First-principles data

GeTaWS7 in P2/m by r²SCAN+rVV10 → E_f -0.7 eV atom⁻¹
Cd2AsSe4F in P2_1 by r²SCAN+rVV10 → E_f -0.7 eV atom⁻¹
LaCoSi2 in R-3m by DFT-r2SCAN → E_f -0.7 eV atom⁻¹
Y4SbO4I in C2/m by DFT-r2SCAN → E_f -3.1 eV atom⁻¹
MgSc2WTe6 in P1 by r²SCAN+rVV10 → E_f -0.9 eV atom⁻¹
Ba3Zn3Bi4 in P2_1/m by DFT-r2SCAN → E_f -0.7 eV atom⁻¹
BiCuTiO4 in Aem2 by r²SCAN+rVV10 → E_f -2.0 eV atom⁻¹
Ni2ZrS4 in P2/m by r²SCAN+rVV10 → E_f -1.0 eV atom⁻¹
Cu2WS7 in P2_1 by r²SCAN+D4 → E_f -0.4 eV atom⁻¹
InMoO3 in R3c by r²SCAN+U → E_f -1.9 eV atom⁻¹
NbGa3B2 in P-1 by DFT-r2SCAN → E_f -0.3 eV atom⁻¹
TiGeO2 in Pmm2 by r²SCAN+U → E_f -2.3 eV atom⁻¹